- WGe2 (Pnma, #62): r2SCAN meta-GGA 5d orbital population per W atom (occupied states) 5.3, centre of gravity of the occupied W 5d states with respect to the Fermi energy -2.81 eV, 4s orbital population per Ge atom (occupied states) 1.3, centre of gravity of the occupied Ge 4s states with respect to the Fermi energy -9.29 eV, 4p orbital population per Ge atom (occupied states) 2.7, centre of gravity of the occupied Ge 4p states with respect to the Fermi energy -4.35 eV